Calculated properties

## Pt9RuW2 (#123)
r2SCAN results
atomic volume: 15.2 Å3/atom